According to r2SCAN+rVV10, a film of TiAl (101) on TiAl-ended Ti₃AlC (001) has a W_sep of 2.97 J m⁻², a work of adhesion (limited to the metal's work of cohesion) of 2.97 J m⁻², a Young's contact angle of 63.1 ° and a vertical distance across the interface of 2.30 Å.